Simulation summary

Formula & Symmetry & System & Functional & Result & expt. \\
\hline
CoCl2·2H2O & Immm & - & DFT-PBE & ρ 2.27 g/cm³; energy above the convex hull of competing phases 18 meV per atom; cohesive energy per atom 3.46 eV/atom & CoCl2(H2O)2 (monoclinic, C2/m): density 2.477 g/cm³ \\
KCrGeTe3 & P-31m & - & DFT-PBE & ρ 4.60 g/cm³; energy above the convex hull of competing phases 62 meV per atom; cohesive energy per atom 3.02 eV/atom; Fermi-level density of states 0.31 per eV per atom & - \\
SrCo2OsO6 & P-31c & - & r2SCAN+U & ρ 6.01 g/cm³; energy above the convex hull of competing phases 80 meV per atom; Fermi-level density of states 0.29 per eV per atom & - \\
LiBaCuS2 & I-4m2 & - & DFT (r2SCAN) & ρ 4.64 g/cm³; energy above the convex hull of competing phases 4 meV per atom; cohesive energy per atom 4.17 eV/atom & - \\
KOsO4 & I41/a & - & DFT (r2SCAN) & ρ 4.78 g/cm³; energy above the convex hull of competing phases -33 meV per atom; cohesive energy per atom 4.79 eV/atom & - \\
HfNi2OsB2 & P6_222 & - & DFT (r2SCAN) & ρ 12.95 g/cm³; energy above the convex hull of competing phases 7 meV per atom; cohesive energy per atom 6.61 eV/atom; Fermi-level density of states 0.26 per eV per atom & - \\
Gd2ReB6 & Pmma & - & DFT-PBE & ρ 9.46 g/cm³; cohesive energy per atom 6.40 eV/atom; Fermi-level density of states 0.31 per eV per atom & - \\
ordered CsGe0.5Si0.5 & C2/c & treated as non-magnetic & DFT (r2SCAN) & ρ 3.77 g/cm³; cohesive energy per atom 2.71 eV/atom & - \\
Tl2PbO2 & Pnma & - & r2SCAN+rVV10 & ρ 9.42 g/cm³; energy above the convex hull of competing phases 39 meV per atom; cohesive energy per atom 3.58 eV/atom & - \\
Nb5Te4 & I4/m & - & r2SCAN+rVV10 & ρ 8.23 g/cm³; energy above the convex hull of competing phases 3 meV per atom; cohesive energy per atom 5.34 eV/atom; Fermi-level density of states 0.55 per eV per atom & - \\
CaMgAl & Cmcm & - & DFT (r2SCAN) & ρ 2.08 g/cm³; energy above the convex hull of competing phases 34 meV per atom; cohesive energy per atom 2.68 eV/atom; Fermi-level density of states 0.53 per eV per atom & - \\
D022 NbAl3 & I4/mmm & - & DFT (r2SCAN) & ρ 4.58 g/cm³; energy above the convex hull of competing phases -79 meV per atom; cohesive energy per atom 4.78 eV/atom; Fermi-level density of states 0.13 per eV per atom & NbAl3 (DO22, I4/mmm): density 4.5 g/cm³ (approximate) \\
LiScTiO4 & Cm & - & DFT (r2SCAN) & ρ 3.58 g/cm³; energy above the convex hull of competing phases 65 meV per atom; cohesive energy per atom 6.35 eV/atom & - \\
Cs6FeMo2O10 & P-1 & - & r2SCAN+U & ρ 4.16 g/cm³; energy above the convex hull of competing phases 29 meV per atom & - \\
HS2O3Cl3 & P-1 & - & r2SCAN+D4 & ρ 2.11 g/cm³; energy above the convex hull of competing phases 239 meV per atom & - \\
CaLa3CuBi4 & R3m & - & DFT-PBE & ρ 7.51 g/cm³; energy above the convex hull of competing phases 36 meV per atom; cohesive energy per atom 3.99 eV/atom; Fermi-level density of states 0.16 per eV per atom & - \\
ordered Na1.5Li1.5AlF6 & Ia-3d & - & r2SCAN+rVV10 & ρ 2.88 g/cm³; energy above the convex hull of competing phases 0 meV per atom; cohesive energy per atom 4.80 eV/atom & density 2.774 g/cm³ \\
D022 TaAl3 & I4/mmm & - & DFT-PBE & ρ 6.82 g/cm³; energy above the convex hull of competing phases -185 meV per atom; cohesive energy per atom 4.92 eV/atom; Fermi-level density of states 0.18 per eV per atom & density 7.02 g/cm³ (298 K), cohesive energy 4.79 eV per atom (DO22, derived from heat of formation) \\
CrPCl8 & C2/c & - & r2SCAN+rVV10 & ρ 2.41 g/cm³; energy above the convex hull of competing phases 22 meV per atom; cohesive energy per atom 2.89 eV/atom & - \\
MgZrN2 & R-3m & - & DFT-PBE & ρ 5.13 g/cm³; energy above the convex hull of competing phases 8 meV per atom; cohesive energy per atom 5.92 eV/atom & - \\
Rb3U4O13 & Cmcm & - & r2SCAN+U & ρ 7.49 g/cm³; energy above the convex hull of competing phases 133 meV per atom & - \\
K2Al2O3F2 & C2/m & - & DFT (r2SCAN) & ρ 2.60 g/cm³; energy above the convex hull of competing phases 23 meV per atom; cohesive energy per atom 5.25 eV/atom & - \\
Tl2PbSnS4 & Cc & - & r2SCAN+rVV10 & ρ 6.64 g/cm³; energy above the convex hull of competing phases 22 meV per atom; cohesive energy per atom 3.48 eV/atom & - \\
Rb2MnCl4F2 & I4/mmm & - & r2SCAN+rVV10 & ρ 3.16 g/cm³; energy above the convex hull of competing phases 36 meV per atom; cohesive energy per atom 3.54 eV/atom & - \\